Computed values

Within r²SCAN+rVV10, the orthorhombic MoP2(021)/A15 Cr3Si(100) interface is found to have a work of separation of 3.42 J m-2, a shortest distance across the interface of 2.11 Å and a work function of MoP2 minus that of Cr3Si of 0.692 eV.
CuPd(110) on TaN(10−11) (ε-TaN structure) was studied in r²SCAN+rVV10, where its work of separation equals 3.31 J m-2, its adhesion work (no more than twice the surface energy of the metal) equals 3.31 J m-2, its contact angle equals 46.0 deg and its equilibrium interface separation deq equals 1.69 Å.
Within r²SCAN+rVV10, the tetragonal Y2BiO2(001)/hexagonal MgTe(11-20) interface, coincidence cell 3 (remark: this method failed a lab check: work of separation) is found to have a work of separation of 1.45 J m-2.
Within r²SCAN+rVV10, the Ru(0001)/Al2SiO5(101) interface (remark: this method failed a lab check: a work of adhesion's change between two substrates) is found to have a work of separation of 1.15 J m-2, an adhesion work (no more than twice the surface energy of the metal) of 1.15 J m-2 and a contact angle of 130 deg.